Simulation summary

the reaction MoH2Cp2* + H* → MoHCp2* + H2* on Mo(111) / harmonic transition-state theory on RPBE//rev-vdW-DF2 (remark: the barrier may be far too high, as the path may not begin at the reactant's lowest pose) / log10 of the forward rate constant in s⁻¹ (200 °C, per site at unit coverages): -0.1 / log10 of the forward rate constant in s⁻¹ (300 °C, per site at unit coverages): 2.2 / log10 of the forward rate constant in s⁻¹ (400 °C, per site at unit coverages): 3.9 / log10 of the backward rate constant in s⁻¹ (300 °C, per site at unit coverages): -4.7
a-Al2O3 (7.2 F/nm²), surface Al atom (bonded to 4 O and F, and to O of the adsorbate; 1.7 Å below the adsorbate-free surface's top heavy atom) beside intact adsorbed acetic acid, surface coverage 0.90 nm⁻² / PBEsol ΔSCF on r²SCAN+rVV10 geometries (remark: its lab check passed, but had no case like this; one small patch, and a learned potential made the glass; the surface is metastable, as it has a lower form) / core-level Al 2p3/2 binding-energy shift (relative to the substrate's own line): 0.64 eV
Si(110) with all other surface sites terminated by H, reaction SiCl3* + H* → SiCl2* + HCl(g) (elimination from an adsorbed fragment; the group's Cl leaves with the other site's H, and its Si atom bonds to that site) at two bonded surface atoms (Si-SiCl3 and Si-H), simulation box cross-sectional area: 1.25 nm2 / transition-state theory on HSE06-D3(BJ)//r²SCAN+rVV10 (remark: not checked against measurements) / log10 of the rate constant of crossing the barrier in s⁻¹ (400 °C): -8.7 / log10 of the rate constant of crossing the barrier in s⁻¹ (600 °C): -3.5 / log10 of the rate constant of crossing the barrier in s⁻¹ (800 °C): -0.3 / log10 of the rate constant of crossing the barrier in s⁻¹ (1000 °C): 1.9
amorphous multicomponent oxide with In, Ga and Zn cations in a mole ratio of 2:1:1, Ga atom (bonded to 4 O; 2.41 Å from the defect) at interstitial H (charge +1; as a hydroxyl; nearest metals Ga at 2.4 Å, In at 2.5 Å, Zn at 2.6 Å, In at 2.6 Å and Zn at 3.0 Å) / DFT-r2SCAN (remark: such values missed their lab check; a learned potential made the glass) / quadrupole coupling C_Q of ⁷¹Ga: 10.7 MHz / field-gradient asymmetry η: 0.54